DFT results

Crystal & System & Method & Remark & Isotropic part of the ¹¹⁵In hyperfine tensor [MHz] & Principal hyperfine parameter A$_{ii}$ of ¹¹⁵In (smallest in magnitude) [MHz] & Intermediate-magnitude principal value of the ¹¹⁵In hyperfine tensor [MHz] & Largest-magnitude principal value of the ¹¹⁵In hyperfine tensor [MHz] \\
\hline
a-InGaZnO$_4$ cooled at a rate of 270 × 10¹² K/s & In atom (neighbours O at 2.06, 2.07, 2.15, 2.27 and 2.36 Å; nearest metal Zn at 3.05 Å; 5.45 Å from the defect) at an O vacancy holding one H (charge 0; as H on metal; the missing O was bonded to 2 In, 1 Ga and 1 Zn; nearest metals In at 2.1 Å, Zn at 2.2 Å, In at 2.3 Å, Ga at 3.2 Å and Ga at 3.4 Å) & DFT-r2SCAN & not checked against measurements; a learned potential made the glass; it may ionize in a larger cell; this method's Ga and In couplings were 30 to 70% too small in two measured radicals; the isotropic part lacks core polarization; this form is never the stable one in HSE06 & 105 & 104 & 104 & 107 \\
amorphous phase of In-Ga-Zn-O with 4:1:1 cation stoichiometry & In atom (neighbours O at 2.09, 2.13, 2.15, 2.20 and 2.26 Å; nearest metal Zn at 3.15 Å; 2.28 Å from the defect) at an O vacancy with one H 2.9 Å away (charge 0; as H on metal; the missing O was bonded to 3 In and 1 Zn; the metals nearest to the vacant site are In at 2.1 Å, In at 2.2 Å, Zn at 2.3 Å, In at 2.3 Å and In at 3.6 Å) & LAK on r2SCAN geometries & not checked against measurements; a learned potential made the glass; it may ionize in a larger cell; the isotropic part lacks core polarization; this form is never the stable one in HSE06 & 173 & 168 & 168 & 182 \\